{"formula": "Cs3CaCl5", "sg": "I4/mcm", "xc": "HSE", "theoretical lowest direct bandgap [eV]": 5.51}
{"formula": "trigonal GaTlF6", "sg": "P312, no. 149", "xc": "optB86b-vdW", "magnetic moment [μB/atom]": 0.00}
{"formula": "BaLa3Pr2Ni6", "sg": "P21/m", "xc": "r²SCAN", "atomic volume [Å3/atom]": 23.9}
{"formula": "CH3|Si4|CH3 with 6.18×10¹² electrons per cm²", "xc": "LDA (charged gate)", "Stark shift ΔE_g [meV]": -33, "gate bias [V]": 1.81, "CET [nm]": 1.75}
{"formula": "Ca2MgZn2", "sg": "P4/mbm", "xc": "r²SCAN", "D_calc [g/cm^3]": 3.08, "signed distance to the hull of all other phases (positive above) [meV atom⁻¹]": 32, "cohesive energy (E_coh) [eV/atom]": 1.97, "N(E_F) [per eV per atom]": 0.75}
{"formula": "monoclinic TaLuSr2O6", "sg": "C2/m, no. 12", "xc": "r²SCAN", "remark": "without LO-TO splitting", "highest phonon wavenumber at q = 0 (without LO–TO splitting) [cm-1]": 822}
{"formula": "rhombohedral perovskite TiHgO3", "sg": "R-3c, no. 167", "xc": "HSE", "theoretical VBM–CBM gap [eV]": 2.82}
{"formula": "orthorhombic AlPd2Sr2(111) surface", "sg": "Fdd2, no. 43", "xc": "r²SCAN", "surface energy [J/m²]": 0.78}
{"formula": "PdPt6Ga2", "sg": "P63/mcm", "xc": "GGA-PBEsol", "magnetic moment [μB/atom]": 0.00}
{"formula": "Rb2Na3AlO4", "sg": "C2", "xc": "r²SCAN", "magnetic moment [μB/atom]": 0.00}
{"formula": "Si-face 3C-SiC(111) with mixed Cl/H/NH2 termination (1/3 ML each)", "xc": "LDA", "surface grafting energy [eV per site]": -0.429, "depth of the valence band maximum below the vacuum level [eV]": 5.68, "electron affinity [eV]": 4.36}
{"formula": "SrAlGeH", "sg": "R-3m", "xc": "r²SCAN+rVV10", "atomic volume [Å3/atom]": 20.6}